DFT results

formula; case; method; remark; ¹⁷O quadrupolar coupling constant C_Q [MHz]
amorphous InGaZnO₄ with a low mass density of 4.75 g cm⁻³; "O atom (bonded to 3 In; 3.70 Å from the defect) at interstitial H (charge -1; as H on metal; nearest metals Ga at 1.6 Å, In at 2.6 Å, Zn at 2.7 Å, In at 3.4 Å and Ga at 3.6 Å)"; HSE06 on r²SCAN geometries; "such values missed their lab check; a learned potential made the glass; usually not the lowest form at this charge"; 5.37